{"compound": "MgMnPd6", "space_group": "#107", "method": "HSE06 hybrid DFT", "remark": "doubtful: it includes the strain energy of another functional's geometry", "ΔHf [eV/atom]": -0.55}
{"compound": "PdAg2", "space_group": "Pnma", "system": "(001) surface, 4.5 Å film", "method": "HISS", "theoretical E_gap [eV]": 0.00}
{"compound": "Au5Ag", "space_group": "#187", "system": "gallium substitutional on gold (site 3 of 3), 2.22% Ga", "method": "WC", "density of electronic states g(E) within roughly 0.4 eV on either side of the Fermi level [states/eV per atom]": 0.269}
{"compound": "BeH2", "space_group": "#122", "system": "(110) surface, 8.3 Å film", "method": "DFT (PBEsol)", "IP [eV]": 7.39}
{"compound": "YRhGa", "space_group": "#62", "system": "(010) surface, 6.4 Å film", "method": "HSE06 hybrid DFT", "density of electronic states g(E) within roughly 0.2 eV on either side of the Fermi level [states/eV per atom]": 0.332}
{"compound": "Ru2CoCuAl2", "space_group": "#123", "system": "(110) surface, 8.2 Å film", "method": "r2SCAN meta-GGA", "remark": "doubtful: it includes the strain energy of another functional's geometry", "surface energy σ [J m⁻²]": 2.21}
{"compound": "BaRh2Sn", "space_group": "#194", "system": "(10-10) surface, 3.9 Å film", "method": "r2SCAN meta-GGA", "work function Φ [eV]": 2.72}
{"compound": "C14 Laves phase TaCo2", "method": "HSE06 hybrid DFT", "highest spin moment of any atom [Bohr magnetons]": 2.217}
{"compound": "wurtzite-derived Mg2SbN3", "system": "(110) surface, 10.2 Å film", "method": "HSE06 hybrid DFT", "theoretical Eg^dir [eV]": 2.362}
{"compound": "Ru2PtNiAl4", "space_group": "#166", "system": "(11-20) surface, 8.4 Å film", "method": "DFT (PBEsol)", "work function Φ [eV]": 4.95}
{"compound": "Gd2Mo3O12", "space_group": "#113", "system": "nitrogen substitutional on oxygen (site 3 of 4), 1 in 24", "method": "HSE06 hybrid DFT", "remark": "doubtful: it includes the strain energy of another functional's geometry", "substitutional energy [eV]": 5.20}
{"compound": "Nb2V2C3", "space_group": "#12", "system": "(001) surface, 14.9 Å film", "method": "PET-OMat-S (machine-learned potential)", "surface energy σ [J m⁻²]": 1.95}
{"compound": "In5AlP2As4", "space_group": "#156", "system": "neutral arsenic vacancy defect (site 4 of 4), 48-atom cell, from the pure elements", "method": "DFT (PBEsol)", "remark": "doubtful", "formation enthalpy [eV]": 2.40}
{"compound": "Y3CoAl3Sn2", "space_group": "#189", "method": "rMS-RPBEl", "density of electronic states g(E) within roughly 0.2 eV on either side of the Fermi level [states/eV per atom]": 0.321}
{"compound": "Ba8RhPtAg2", "space_group": "#10", "system": "neutral rhodium self-interstitial, 24-atom cell", "method": "r2SCAN meta-GGA", "density of electronic states g(E) within roughly 0.4 eV on either side of the Fermi level [states/eV per atom]": 0.603}
{"compound": "Sc12ZrIn3", "space_group": "P4/mmm", "system": "Sn substituting for In (site 2 of 2), 1 in 6", "method": "DFT (PBEsol)", "density of electronic states g(E) within roughly 0.4 eV on either side of the Fermi level [states/eV per atom]": 1.382}